We ran r2SCAN+rVV10 on the reaction Si2H5* → SiH2* + SiH3* (decomposition of an adsorbed fragment; the group's SiH3 moves to a surface Ge atom that is bonded to its site, and its Si atom bonds to a surface Ge atom that is bonded to its site) at neighbouring atoms of two dimers in one row (Ge-Si2H5 and Ge-H) on otherwise clean Ge(001)-2×1 (2.56 nm² cell) (remark: not checked against measurements) and found that its reaction energy (to the product, at the best site found) is -0.33 eV. We ran rev-vdW-DF2 on the bond-breaking step SiH(CH3)3* → Si(CH3)3* + H* on fluorine-precovered ruthenium (0001), 11.8 F nm⁻² (in-plane cell area 1.02 nm²) (remark: this method missed its lab check on clean surfaces' barriers; the barrier may be too high, as the path starts above the reactants' lowest state) and found that its activation barrier from the adsorbed reactant is 1.08 eV. We ran r²SCAN on interstitial Ti in amorphous Ru72B28 (starting positions at the largest voids, after relaxation, mean over sites) (remark: this method missed its lab check; a learned potential made the glass; other atoms move most in some hops; single hops understate the barrier to diffusion) and found that its barrier of the easiest single hop is 1.73 eV. We ran harmonic transition-state theory on rev-vdW-DF2 on the bond-breaking step H2O2* → OOH* + H* on oxygen-precovered molybdenum (110), 10.7 O nm⁻² (in-plane cell area 1.12 nm²) (remark: this method missed its lab check on clean surfaces' barriers; an adsorbed state may be short-lived; the layer has a lower arrangement that the search missed; only an estimate, as no saddle converged) and found that its log10 of the forward rate constant in s⁻¹ (200 °C) is 4.8, its log10 of the forward rate constant in s⁻¹ (300 °C) is 6.1 and its log10 of the forward rate constant in s⁻¹ (400 °C) is 7.0. When the reaction O-Zr(NMe2)3* → O-ZrH(NMe2)2* + MeN=CH2 (β-hydride elimination; following O-H* + Zr(NMe2)4 → O-Zr(NMe2)3* + HNMe2; the grafted Zr is bonded to two O of the surface) on hydroxylated monoclinic ZrO2(-111), with 4.5 bridging OH per nm² (in-plane supercell area of 1.33 nm²) is calculated with HSE06-D3(BJ)//r2SCAN+rVV10, the lowest unoccupied level of the slab (after the step, with any gaseous product gone, relative to vacuum) is -2.06 eV. When a C atom (in a molecule with no bond to the surface; bonded to 3 H and N; one of 4 alike) of intact adsorbed SiMe2(NMe2)2 on amorphous Si3N4 with 4.3 NH2 and 4.3 NH per nm² (coverage 0.86 per nm²) is calculated with r2SCAN on r2SCAN+rVV10 geometries (remark: one small patch, and a learned potential made the glass; the surface is metastable, as it has a lower form), the Bader charge of C (ground state) is 0.32 e, the Bader charge of C (with the core hole, counting its charge) is -0.78 e, the adsorbate's gain of Bader electrons with the core hole (which overstates the charge transfer) is 0.08 and the range of the initial-state C 1s shifts over the like atoms (highest less lowest) is 0.31 eV. When Ga vacancy point defect near the junction of GaN(0001) and Al0.5Ga0.5N lattice-coherent with it in the plane (d = 1.6 Å from interface 1 into Al0.5Ga0.5N, the Ga face (0001) of GaN against Al0.5Ga0.5N, 4-fold N coordination) is calculated with r²SCAN (remark: one site in one model; one charge is only metastable; the defect moves or rebonds away from this site; the same calculation in HSE06 missed its lab check), the transition level above valence band of GaN (+3/0) is -0.03 eV. We ran r2SCAN+rVV10 on the reaction Al-O + H2 → Al-H + H-O of one molecule with one Al-O bond in Al3O3N in non-crystalline form (one representative scissile bond of 1.79 Å making angles of 119° and 139° at O, first shells: 2 O and 2 N around the attacked Al, 3 Al around the leaving O) (remark: this method missed its lab check on reaction energies; a learned potential made the glass; other bonds change too; the search is unsure in glasses with a metal; the attacked bond doesn't fully break) and found that its free energy of reaction (each gas at 1 bar, 25 °C) is 2.82 eV, its free energy of reaction (each gas at 1 bar, 400 °C) is 3.32 eV and its free energy of reaction (each gas at 1 bar, 900 °C) is 4.01 eV. When Rh substituted for one Si atom in the top plane of the Si-terminated hexagonal MoSi2(10-11) surface is calculated with rev-vdW-DF2 (remark: this method missed its lab check on pure metals), the substitution energy (Rh taken from solid Rh, Si returned to solid Si) is 0.88 eV and the segregation energy (from the like site 4.5 Å deep, negative if this site is favored) is -0.51 eV. When the complex formed by zirconium incorporated on the silicon sublattice and a missing oxygen atom in α-quartz silicon dioxide in P3_221, no. 154 (total magnetization (μB): 0 for q = 0, 1 for q = -1) is calculated with HSE06 + one-dimensional multiphonon theory (remark: such values missed their lab check badly, and real capture can be far faster), the direct multiphonon capture cross-section at 300 K (electron capture at charge 0) is 7.6e-16 cm², the direct multiphonon capture cross-section at 150 K (electron capture at charge 0) is 1.2e-15 cm², the direct multiphonon capture cross-section at 450 K (electron capture at charge 0) is 5.7e-16 cm², the direct multiphonon capture coefficient at 300 K (electron capture at charge 0) is 1.3e-08 cm³/s and the activation energy of the capture cross-section near 300 K (electron capture at charge 0) is -0.02 eV. We ran RPBE on rescaled r2SCAN geometries on a freestanding [110]-oriented nanowire, 0.76 nm in diameter, of PtAl2 (platinum dialuminide) in Fm-3m, no. 225 (11 atoms per unit cell, composition Al7Pt4, T = 300 K, transport along the wire axis) (remark: not checked against measurements; very sensitive to the Fermi level; run without spin, though it may be magnetic) and found that its ballistic conductance (Fermi level shifted by -0.2 eV) is 1.81 G₀, its ballistic conductance (Fermi level shifted by -0.1 eV) is 1.46 G₀, its ballistic conductance (Fermi level shifted by +0.1 eV) is 4.67 G₀ and its ballistic conductance (Fermi level shifted by +0.2 eV) is 3.60 G₀. When the complex formed by magnesium incorporated on the hafnium sublattice and nitrogen incorporated on the oxygen sublattice in HfZrO4 (HZO) in Pc, no. 7 (polar orthorhombic phase, Hf and Zr in alternate (001) planes, charge +2, at a 3-fold site of O, C1 symmetry, atom: the defect's N, with 2 O, 1 Mg and 1 Hf as neighbours) is calculated with r²SCAN, the single-atom (Einstein) wavenumber (stiffest axis, with all other atoms held) is 921 cm-1, the single-atom (Einstein) wavenumber (middle axis, with all other atoms held) is 738 cm-1 and the single-atom (Einstein) wavenumber (softest axis, with all other atoms held) is 367 cm-1. We ran optB88-vdW//rev-vdW-DF2 on the reaction CO* → C* + O* on Si-terminated Mo3Si(110) precovered with 3.0 CO per nm² (in-plane cell area 1.35 nm²) (remark: not checked against measurements) and found that its reaction energy (each species adsorbed separately) is 0.55 eV. We ran r2SCAN ΔSCF on r2SCAN+rVV10 geometries on a C atom (bonded to 3 H and Pt; one of 3 alike) of intact adsorbed Pt(MeCp)Me3 on am-InGaZnO4 with a surface OH concentration of 6.9 per nm² (surface coverage 0.86 nm⁻²) (remark: not checked against measurements; one small patch, and a learned potential made the glass; the surface is metastable, as it has a lower form; partly dissociated, with a bond stretched by over 18%; a bond of the surface opens) and found that its core-level C 1s binding-energy shift (relative to C bonded to 3 H and Pt in gaseous Pt(MeCp)Me3) is -0.42 eV, its initial-state part of the C 1s shift (relative to C bonded to 3 H and Pt in gaseous Pt(MeCp)Me3) is 0.36 eV and its final-state (screening) part of the C 1s shift (relative to C bonded to 3 H and Pt in gaseous Pt(MeCp)Me3) is -0.78 eV. When the reaction SiH3Cl* → SiH3* + Cl* on Si-terminated TaSi2(10-12) precovered with 7.9 Br per nm² (1.53 nm² cell) is calculated with rev-vdW-DF2 (remark: not checked against measurements; the surface itself rearranges; an adsorbed state may be short-lived; the layer rearranges into a lower form than its reference; the layer has a lower arrangement that the search missed; may include a further rebuilding of the surface), the reaction energy (each species adsorbed separately) is 1.16 eV. We ran HSE06 on vanadium on In's site in free-standing monolayer InSe (remark: a hybrid suits the metal reservoir poorly; a lower bound, as the guest's own compounds aren't counted; not checked against measurements) and found that its formation energy when neutral (In-rich, with V from bcc V) is 0.09 eV and its formation energy when neutral (Se-rich, with V from bcc V) is -1.20 eV. We ran transition-state theory on PBEsol on an isolated Ag adatom at the A step of stepped Pd(111) (square microfacet) (remark: the same calculation in r2SCAN+rVV10 missed its lab check on barriers; only a scale, as the barrier is under 3 kT) and found that its rate per path of hopping on the terrace (100 °C) is 8.7e+10 s⁻¹, its rate per path of hopping on the terrace (250 °C) is 1.9e+11 s⁻¹ and its rate per path of hopping on the terrace (400 °C) is 3e+11 s⁻¹. When cadmium incorporated on the aluminum sublattice in wurtzite aluminum nitride (charge +1, spin 1, about C1 symmetry, nucleus: Al with 4 N at 1.87 to 1.89 Å, 1.89 Å from the atom with the most spin, the higher in isotropic coupling's size of 2 such) is calculated with HSE06, the quadrupole coupling eQVzz/h of ²⁷Al is 4.36 MHz, the field-gradient asymmetry η is 0.72, the net spin on the atom (in its Voronoi cell) is -0.002 electrons, the net s spin on the atom (in its PAW sphere) is -0.003 electrons, the net p spin on the atom (in its PAW sphere) is -0.003 electrons and the net d spin on the atom (in its PAW sphere) is 0.005 electrons. When cobalt incorporated on the gallium sublattice in luzonite-type AlGa3As4 (ordered compound, μi set to the pure elements) is calculated with r2SCAN with HSE06 band edges (remark: not checked against measurements), the formation energy with Fermi level in mid gap is 1.39 eV and the most stable charge with Fermi level in mid gap is -1 e. When La on Hf's site next to La on Hf's site in HfSiO4 in I41/amd (charge -1, spin 1/2, about C2h symmetry, nucleus: O with 1 Si at 1.62 Å, 1 Hf at 2.11 Å and 1 La at 2.45 Å, 2.98 Å from the atom with the most spin, mean of 4 alike) is calculated with PBEsol on HSE06 geometries, the isotropic ¹⁷O hyperfine coupling a is -0.48 MHz, the axial ¹⁷O hyperfine coupling b (A∥ = a + 2b) is -2.05 MHz, the quadrupole coupling eQVzz/h of ¹⁷O is -3.47 MHz and the net spin on the atom (in its Voronoi cell) is 0.012 electrons. When an ordered monolayer of the thiol C12H26S (R-SH → RS* + ½ H2, R = dodecyl) on bare β-Mo2N(001) (5.54 molecules per nm², 1 per cell) is calculated with BEEF-vdW on rev-vdW-DF2 geometries (remark: this kind of calculation missed its lab check; r2SCAN+rVV10's magnetism here may be an artefact; such changes were mostly too negative), the change in work function on coating is -0.51 eV. When the recoil ejection of SiH from the surface of H-modified Si(100) (1.7 H atoms/nm² added to the clean p(2×2) buckled-dimer surface) (9.505 eV of recoil energy imparted along the outward normal to the entire SiH moiety, attached via 3 Si–Si bonds with its Si lying 1.38 Å beneath the topmost atom, 1.18 nm² simulation cell, 0 K, single run) is calculated with r2SCAN molecular dynamics, the magnetic moment within the SiH's atomic spheres (at 74.69 fs) is 0.19 μB, the magnetic moment within the SiH's atomic spheres (at 94.27 fs) is 0.24 μB, the magnetic moment within the SiH's atomic spheres (at 114.07 fs) is 0.27 μB and the magnetic moment within the SiH's atomic spheres (at 131.67 fs) is 0.28 μB. When the band of the antisymmetric Hf-O stretch of O bonded to three Hf (mixed with the Hf-O stretch of O bonded to two Hf; the 3rd highest in wavenumber of 3 such; one mode per cell) at the reacting site after the step O-H* + (O)2HfCl2* → (O)3HfCl* + HCl (earlier: HfCl4 binds at O-H and loses Cl as HCl, then the grafted group loses Cl as HCl to another O-H; one surface proton had also moved) on hydroxylated monoclinic HfO2(001), with 7.6 bridging OH per nm² (1.1 nm² cell) is calculated with PBEsol (remark: the product may have lower forms), the mean length of the stretching bonds is 2.063 Å. When the gas-phase dissociative ionization e⁻ + Cu(nacnac)(SMe2) → Cu(nacnac)⁺ + Me2S + 2 e⁻ (nacnac: N,N'-dimethyl-2,4-pentanediiminato) is calculated with B2GP-PLYP-D3(BJ)//ωB97X-D3(BJ) (remark: not checked against measurements; spin-contaminated), the thermochemical threshold energy at 0 K is 7.90 eV.